When AgAl3Cu2 (space group P-3m1, No. 164) is calculated with HSE, the softest optical mode frequency at q = 0 (negative if unstable) is 61.82 cm-1.

We ran rVV10 on Nb2S4Se4TiZr (space group C2/m, No. 12) (remark: without LO-TO splitting) and found that its highest-frequency Γ mode without LO–TO splitting is 334 cm-1.